DFT results

1. amorphous InGaO_x (In/Ga = 1/2), Ga atom (bonded to 5 O; to 4 O without the defect; 3.82 Å from the defect) at interstitial H (charge +1; as a hydroxyl; nearest metals Ga at 2.5 Å, Ga at 2.6 Å, Ga at 2.8 Å, Ga at 2.9 Å and In at 3.1 Å): DFT-r2SCAN (remark: such values missed their lab check; a learned potential made the glass; includes a lasting rearrangement of the glass) C_Q(⁷¹Ga) -29.3 MHz, electric field gradient asymmetry parameter 0.64
2. gaseous WH(PH2)Cp2: ωB97X-D3(BJ) magnitude of the dipole moment 4.06 D
3. t-Hf0.25Zr0.75O2:Ca (P42/nmc) with 3.12% Ca on the cation sublattice and 1.56% charge-compensating V_O on the O sublattice, fully relaxed Zr24Hf7CaO63 supercell, one special quasi-random structure: HSE06 on r²SCAN+rVV10 geometries (remark: the same calculation in r2SCAN+rVV10 missed its lab check) energy referenced to the polar Pca21 structure 27.9 meV per formula unit
4. wurtzite AlN (P63mc), B on Al's site next to a vacancy of Al, charge -1, spin 1, about C1 symmetry, nucleus: Al with 4 N at 1.87 to 1.93 Å, 3.02 Å from the atom with the most spin: r²SCAN on HSE06 geometries (remark: the isotropic part lacks core polarization) ²⁷Al isotropic hyperfine coupling constant -13.7 MHz, axial part b of the aluminum-27 hyperfine interaction (A∥ = A_iso + 2b) 0.38 MHz
5. the aqueous cleavage of the Si-O bond of Si(OSiH3)(OH)2-OSiH3 (a cluster model of SiO2) by H3PO4, 1 further explicit water, etchant at 1 mol/L, associative path: PBE0-D3(BJ)/SMD//B3LYP-D4 (remark: this method missed its lab check; the change with temperature is unreliable) log10 of the pseudo-first-order Eyring rate constant per bond in s⁻¹ at 80 °C and 1 mol/L etchant -0.3, log10 of the pseudo-first-order Eyring rate constant per bond in s⁻¹ at 160 °C and 1 mol/L etchant 0.1
6. atomistic model 2 of the all-amorphous SiO2-on-InGaZnO4 stack, O vacancy with added 2 F (charge 0; 5.3 Å into the amorphous SiO2 from the interface; nearest its centre are O at 1.4 Å, Si at 1.9 Å and O at 2.0 Å) in a stack: PBEsol on HSE06 geometries (remark: atoms' shifts narrowly missed their lab check; one small model of the interface) initial-state Si 2p BE with the defect minus that without it, for one atom 6.6 Å from the defect center -0.16 eV
7. In-Ga-Zn oxide (amorphous, 2:1:3 metal atomic ratio), O atom (neighbours Zn at 1.83 Å (which has 4 O), Zn at 1.87 Å (4 O), In at 2.08 Å (5 O)), melt-quench model no. 7, without defects, 1 eV smearing, energy calibration from the experimental ZnO peak position: r²SCAN with half a core hole (remark: not checked against measurements; a learned potential made the glass) O K-edge XAS peak cross-section (1st of 4 peaks) 0.82 Mb, O K-edge XAS peak cross-section (peak 2 of 4) 1.05 Mb, peak absorption cross section σ_peak at the oxygen K edge (3rd peak out of 4) 0.78 Mb, O K-edge absorption cross section at the 4th of 4 peaks 0.56 Mb
8. breaking of the Sn-O bond in a cluster model of SnO2, Sn(OH)2F-OSn(OH)3, on reaction with OH⁻ in the aqueous phase, 3 additional explicit water molecules, 1 M etchant, hydrolysis: PBE0-D3(BJ)/SMD//B3LYP-D4 (remark: this method missed its lab check; the metal has fewer neighbors than in many solids, so may react far more easily than its film; the metal may hold too few waters; ωB97M-V's barriers on metals are below measured ones; forms with a further bridge, which can be much lower, were left out) Δ‡G at 25 °C (greatest increase from the reactants or any preceding local minimum) 42.9 kJ/mol, log10 of the pseudo-first-order Eyring rate constant per bond in s⁻¹ at 25 °C and 1 mol/L etchant 5.3
9. amorphous InZnO_x (In/Zn = 1/1), metal atom (of those within 4 Å) whose 1s level changes most at interstitial H (charge +1): LAK ΔSCF on r²SCAN geometries (remark: not checked against measurements; a learned potential made the glass; without the cell's charged background, about 0.2 eV higher per unit of positive charge; some sites aren't minima in HSE06; some sites include a lasting rearrangement of the glass) Zn 2p BE shift vs. the defect-free film's Zn mean (average of 14 Zn sites) 0.32 eV, minimum Zn 2p core-level shift (CLS) across 14 Zn sites, referenced to the mean Zn binding energy in the defect-free film -0.20 eV, XPS binding-energy shift of Zn 2p from the zinc average in the defect-free film (highest value among 14 sites where the probed atom is Zn) 0.86 eV
10. GeS2 in the amorphous state, reaction Ge-S + H2 → Ge-H + H-S of one molecule with one Ge-S bond, single site chosen for a low-energy product: bond length 2.14 Å, Ge under attack with 3 S neighbors, departing S with 2 Ge neighbors and a bond angle of 104°: rev-vdW-DF2 on r²SCAN+rVV10 geometries (remark: barely checked against measurements; a learned potential made the glass; probably about 0.2 eV too low, to judge by coupled cluster on molecules; the attacked bond doesn't fully break) TS energy (relative to the isolated molecule and bare glass) 1.19 eV, Ea (from the molecule's lowest state next to the bond) 1.30 eV
11. amorphous InGaO_x (In/Ga = 1/5), Ga atom (bonded to 4 O; 3.56 Å from the defect) at an O vacancy holding one H (charge -1; as H on metal; the missing O was bonded to 1 In and 2 Ga; nearest metals Ga at 1.8 Å, In at 2.1 Å, Ga at 2.1 Å, Ga at 3.4 Å and Ga at 3.6 Å): LAK on r²SCAN geometries (remark: such values missed their lab check; a learned potential made the glass; metals trap two of the electrons, and in HSE06 such forms are almost never as stable as charge +1) C_Q(⁷¹Ga) 18.6 MHz
12. second intermediate for Si-N bond breaking in silicon nitride wet etching (cluster model Si(NHSiH3)(NH2)2-NH2, aqueous, H2O attack assisted by NH3), 3 further explicit waters, etchant at 1 mol/L, associative path; at this point: adduct: B3LYP-D4/C-PCM Si–N(leaving group) distance 1.762 angstrom, new Si–O bond length 1.678 angstrom, angle between the newly bound group and the leaving group at the reaction center 118 degrees
13. a 4-atom Mn cluster on Al(111), lowest form found, unreacted with the surface: DFT-PBEsol (remark: the same calculation in r2SCAN+rVV10 missed its lab check; rests on an intact structure that is metastable against reacting with the surface) dissociation energy into adsorbed 2-atom and 2-atom clusters 1.22 eV
14. fluorinated monoclinic HfO2 (001) bearing 7.6 bridge-bonded F/nm², then modified by 0.9/nm² substitutions of 2 F for an O, recoil ejection of HfF4 from the surface, whole-group outward normal kick of HfF4 (shared ligands counted), surface bonds 3 Hf-O + 3 F-Hf, Hf depth 1.70 Å below the highest atom, 1.06 nm² cell at 0 K: DFT-r2SCAN (remark: on a coarse k-mesh that may miss the band edges) theoretical slab band gap before the recoil 4.77 eV
15. Sb (R-3m), cleavage on the (01-12) plane, A7 structure, cut between atomic planes 2.92 Å apart: r²SCAN+rVV10 on r²SCAN geometries (remark: not checked against measurements) rigid W_sep (both faces together, unrelaxed) 1.23 J/m², rigid-block cohesive strength estimated at the separation of maximum traction in r2SCAN 7.84 GPa
16. Co(iPr-dad)2 adsorbed on Co/Si-terminated CoSi2(110), iPr-dad: 1,4-diisopropyl-1,4-diazabutadiene: detailed balance with unit sticking on optB88-vdW//rev-vdW-DF2 (remark: the same calculation in rev-vdW-DF2 missed its lab check on binding energies) log10 of the rate constant for desorption in s⁻¹ at 200 °C 1.6, log10 of the rate constant for desorption in s⁻¹ at 300 °C 4.9, log10 of the rate constant for desorption in s⁻¹ at 400 °C 7.1